{"formula": "Ga₂Si₂O₇", "sg": "C2/c", "xc": "HSE06", "calculated least direct gap [eV]": 6.06}
{"formula": "Mg₂Cd₃S₅", "sg": "I4̄m2", "xc": "HSE06", "calculated least direct gap [eV]": 2.92}
{"formula": "Rb₂(OH)Br", "sg": "P2₁/m", "xc": "HSE06", "calculated least direct gap [eV]": 5.07}
{"formula": "As2Se2S", "sg": "Pnma", "xc": "HSE06", "calculated least direct gap [eV]": 1.19, "calculated band gap with spin-orbit coupling [eV]": 1.04, "measured": "As2Se2S (amorphous): optical gap 1.62 eV (298 K, photon energy where absorption coefficient is about 8 cm-1, optical transmission)"}